{"compound": "MgBi intermetallic", "space_group": "P2₁2₁2₁, orthorhombic", "method": "r²SCAN+rVV10", "Mg–Bi nearest-neighbor distance [angstrom]": 2.92}